DFT (r2SCAN) run on SnO2:Bi (P42/mnm, 6.25% of the Sn sublattice, [Bi] = 1.7×10²¹ cm⁻³), periodic dopants in charge state q = 0, undoped lattice parameters from r2SCAN, w/o SOC (remark: not checked against measurements; its carriers are neither clearly free nor bound) finished: mean energy of the minority-spin Bi s level in the conduction band (above the valence band edge) = 1.91 eV, bottom of the minority-spin Bi s level in the conduction band (above the valence band edge) = 1.70 eV, top of the minority-spin Bi s level in the conduction band (above the valence band edge) = 2.04 eV, filling of the minority-spin Bi s level in the conduction band = 0.0 %, share on Bi of the minority-spin Bi s level in the conduction band = 31 %